First-principles data

* (112̄1)[11̄00] symmetric tilt boundary in hexagonal close-packed Ti, pulled along its normal at 0 K with the lateral lattice held, 36-site bicrystal 5.1 Å across at its narrowest with boundaries 13 Å apart, 450 eV cutoff, strain counted from the clean bicrystal's length: r²SCAN (remark: a lower structure of the boundary may exist; the cell's two boundaries interact) distance between the Ti-Ti neighbours that the load stretches most (at 0% strain) 2.86 Å, radius of the largest void, to the nearest nucleus (at 0% strain) 2.0 Å